Task: estimate the DFT (r2SCAN) result for SbAs3 (space group Pmm2).
Answer: interband ε2 (3 eV) 25 and interband ε2 (5 eV) 8.0

Q: What does DFT (r2SCAN) give for MoMnRuAl (space group F-43m)?
A: The interband ε2 (3 eV) is 21 and the interband ε2 (5 eV) is 11.

Q: What does DFT (r2SCAN) give for Ti4Ni2Al5 (space group P2/m)?
A: The interband ε2 (0.5 eV) is 71, the interband ε2 (0.75 eV) is 52, the interband ε2 (1 eV) is 36, the interband ε2 (1.25 eV) is 36, the interband ε2 (1.5 eV) is 32 and the interband ε2 (2 eV) is 24.

Task: estimate the DFT (r2SCAN) result for Ca2PdPt3Ge4 (space group P-4m2).
Answer: interband ε2 (0.5 eV) 56, interband ε2 (0.75 eV) 59, interband ε2 (1 eV) 44, interband ε2 (1.25 eV) 30, interband ε2 (1.5 eV) 24 and interband ε2 (2 eV) 12

Q: What does DFT (r2SCAN) give for TiCoRuZn (space group F-43m)?
A: The interband ε2 (0.5 eV) is 89, the interband ε2 (0.75 eV) is 32, the interband ε2 (1 eV) is 27, the interband ε2 (1.25 eV) is 43, the interband ε2 (1.5 eV) is 41 and the interband ε2 (2 eV) is 21.

Task: estimate the DFT (r2SCAN) result for CuS2 (space group R-3m).
Answer: interband ε2 (3 eV) 6.3 and interband ε2 (5 eV) 4.2

Task: estimate the DFT (r2SCAN) result for LaRh2Al3 (space group Cmcm).
Answer: interband ε2 (0.5 eV) 59, interband ε2 (0.75 eV) 59, interband ε2 (1 eV) 41, interband ε2 (1.25 eV) 26, interband ε2 (1.5 eV) 20 and interband ε2 (2 eV) 13

Q: What does DFT (r2SCAN) give for CaRuRhAs2 (space group I-4m2)?
A: The interband ε2 (3 eV) is 9.2 and the interband ε2 (5 eV) is 8.7.

Task: estimate the r²SCAN+rVV10 result for Y8Au3Te4Se (space group R-3m).
Answer: interband ε2 (3 eV) 7.0 and interband ε2 (5 eV) 6.5

Task: estimate the DFT (r2SCAN) result for Y4GeAsS2 (space group P2/m).
Answer: interband ε2 (3 eV) 7.8 and interband ε2 (5 eV) 7.1

Task: estimate the DFT (r2SCAN) result for CoIr3 (space group R-3m).
Answer: interband ε2 (0.5 eV) 139, interband ε2 (0.75 eV) 115, interband ε2 (1 eV) 75, interband ε2 (1.25 eV) 55, interband ε2 (1.5 eV) 44 and interband ε2 (2 eV) 30

Q: What does DFT (r2SCAN) give for Ca2NiCu (space group P21/m)?
A: The interband ε2 (0.5 eV) is 37, the interband ε2 (0.75 eV) is 39, the interband ε2 (1 eV) is 26, the interband ε2 (1.25 eV) is 18, the interband ε2 (1.5 eV) is 16 and the interband ε2 (2 eV) is 14.

Task: estimate the DFT (r2SCAN) result for YTi2Si4 (space group Immm).
Answer: interband ε2 (0.5 eV) 51, interband ε2 (0.75 eV) 42, interband ε2 (1 eV) 37, interband ε2 (1.25 eV) 36, interband ε2 (1.5 eV) 27 and interband ε2 (2 eV) 18

Task: estimate the r²SCAN+rVV10 result for AuAs3Te4 (space group I4/mmm).
Answer: interband ε2 (0.5 eV) 191, interband ε2 (0.75 eV) 78, interband ε2 (1 eV) 32, interband ε2 (1.25 eV) 24, interband ε2 (1.5 eV) 22 and interband ε2 (2 eV) 15

Task: estimate the DFT (r2SCAN) result for ordered Hf0.5Zr0.5TaSn (space group I4mm).
Answer: interband ε2 (0.5 eV) 44, interband ε2 (0.75 eV) 40, interband ε2 (1 eV) 32, interband ε2 (1.25 eV) 26, interband ε2 (1.5 eV) 24 and interband ε2 (2 eV) 20

Task: estimate the DFT (r2SCAN) result for Pd2CuAu (space group R3m).
Answer: interband ε2 (0.5 eV) 42, interband ε2 (0.75 eV) 36, interband ε2 (1 eV) 32, interband ε2 (1.25 eV) 30, interband ε2 (1.5 eV) 27 and interband ε2 (2 eV) 18